B2PSb in I-42d, tetragonal | r²SCAN (remark: without LO-TO splitting) | highest phonon wavenumber at q = 0 (without LO–TO splitting): 753 1/cm
L12 TiRh3, +3% strain along the [001] axis, no transverse cell relaxation | HSE (remark: without LO-TO splitting) | highest phonon wavenumber at q = 0 (without LO–TO splitting): 220 1/cm
dinickel germanide (Ni2Ge) in P63/mmc, hexagonal, (0001)-plane biaxial strain: -2% | r²SCAN (remark: without LO-TO splitting) | highest phonon wavenumber at q = 0 (without LO–TO splitting): 330 1/cm
AgZn2InO4 (silver zinc indium oxide) in I-42m, tetragonal | BEEF-vdW (remark: without LO-TO splitting) | highest phonon wavenumber at q = 0 (without LO–TO splitting): 531 1/cm
HfAlC2 (hafnium aluminum carbide) in P4/mmm, tetragonal | GGA-PBEsol (remark: without LO-TO splitting) | highest phonon wavenumber at q = 0 (without LO–TO splitting): 656 1/cm
Cs2Al2P2S in C2/m, monoclinic | r²SCAN (remark: without LO-TO splitting) | highest phonon wavenumber at q = 0 (without LO–TO splitting): 438 1/cm
Co-Pt compound CoPt8 in I4/mmm, tetragonal, under 5 GPa pressure | GGA-PBEsol (remark: without LO-TO splitting) | highest phonon wavenumber at q = 0 (without LO–TO splitting): 194 1/cm
MgCd2Zn5Te8 (magnesium cadmium zinc telluride) in P3m1, trigonal | GGA-PBEsol (remark: without LO-TO splitting) | highest phonon wavenumber at q = 0 (without LO–TO splitting): 283 1/cm
Nb-Ni-Ga compound NbNi2Ga in Fm-3m, cubic, constrained to the VNi2Ga lattice | N12 (remark: without LO-TO splitting) | highest phonon wavenumber at q = 0 (without LO–TO splitting): 246 1/cm
Y-Ru-In compound Y3Ru2In in P4/mmm, tetragonal, biaxially strained by +2% in the (110) plane, cell otherwise fixed | r²SCAN (remark: without LO-TO splitting) | highest phonon wavenumber at q = 0 (without LO–TO splitting): 207 1/cm
InGa4As2Sb3 in Imm2, orthorhombic | MACE-MPA-0+D3(BJ) (machine-learned potential) (remark: without LO-TO splitting) | highest phonon wavenumber at q = 0 (without LO–TO splitting): 239 1/cm
CaClI in C2/m, monoclinic, under 0.5 GPa pressure | rVV10 (remark: without LO-TO splitting) | highest phonon wavenumber at q = 0 (without LO–TO splitting): 241 1/cm